Simulation summary

r2SCAN gives Sn2Ni6Si (P-62m) a computed bandgap energy of 0.00 eV. r2SCAN+rVV10 predicts that Th2La5KO2 (C2/m) has a computed bandgap energy of 0.00 eV. DD-RSH-CAM with spin-orbit coupling predicts that Mg3Sr2Se5 (C2/m) has a computed bandgap energy of 3.46 eV. HSE06 gives potassium sulphide (P-6) a computed bandgap energy of 3.09 eV.